formula & symmetry & theory & remark & result & expt. \\
\hline
Pt2PdCu3 & P4/mmm & MACE-MPA-0 (machine-learned potential) & - & elastic constant C$_{44}$ 96.45 GPa; isotropic Poisson ratio (VRH) 0.346; v$_L$ (polycrystal) 4.085 km s⁻¹; isotropic aggregate V$_S$ 1.981 km s⁻¹; elastic Debye temperature θ$_D$ 276.1 K & - \\
SrFeIrP2 & I-4m2 & MACE-MPA-0 (machine-learned potential) & - & elastic constant C$_{44}$ 19.23 GPa; isotropic Poisson ratio (VRH) 0.327; v$_L$ (polycrystal) 4.168 km s⁻¹; isotropic aggregate V$_S$ 2.112 km s⁻¹; elastic Debye temperature θ$_D$ 269.4 K & - \\
Al$_2$Ga$_3$In$_3$Sb$_8$ & R3m, #160 & PET-OMAD-S (machine-learned potential) & - & elastic constant C$_{44}$ 20.73 GPa; isotropic Poisson ratio (VRH) 0.278; estimated Vickers hardness (empirical correlation) 3.538 GPa; v$_L$ (polycrystal) 3.789 km s⁻¹; isotropic aggregate V$_S$ 2.100 km s⁻¹; elastic Debye temperature θ$_D$ 222.0 K & - \\
Mg3Y3CuSi2 & P-62m & PET-OMat-S (machine-learned potential) & - & elastic constant C$_{44}$ 65.10 GPa; isotropic Poisson ratio (VRH) 0.212; v$_L$ (polycrystal) 5.831 km s⁻¹; isotropic aggregate V$_S$ 3.525 km s⁻¹; elastic Debye temperature θ$_D$ 418.6 K & - \\
IrPTe & P213 & DFT-r2SCAN & - & elastic constant C$_{44}$ 95.45 GPa; isotropic Poisson ratio (VRH) 0.224; v$_L$ (polycrystal) 5.538 km s⁻¹; isotropic aggregate V$_S$ 3.303 km s⁻¹; elastic Debye temperature θ$_D$ 410.9 K & - \\
GaAlSb2 & R3m & DFT-PBEsol & - & elastic constant C$_{44}$ 25.06 GPa; isotropic Poisson ratio (VRH) 0.268; estimated Vickers hardness (empirical correlation) 4.186 GPa; v$_L$ (polycrystal) 4.259 km s⁻¹; isotropic aggregate V$_S$ 2.398 km s⁻¹; elastic Debye temperature θ$_D$ 257.7 K & Al0.5Ga0.5Sb (alloy, F-43m): Knoop hardness 335 kgf/mm², or 3.29 GPa (polycrystal) \\
AgCuMn2O4 & P-6m2 & DFT-PBEsol & not the ground state & elastic constant C$_{44}$ 15.66 GPa; largest local magnetic moment (spin contribution) 3.453 μB & - \\
SnAu$_2$Sb & R3m, #160 & MACE-MPA-0 (machine-learned potential) & - & elastic constant C$_{44}$ 15.50 GPa; isotropic Poisson ratio (VRH) 0.433; v$_L$ (polycrystal) 2.717 km s⁻¹; isotropic aggregate V$_S$ 0.935 km s⁻¹; elastic Debye temperature θ$_D$ 108.9 K & - \\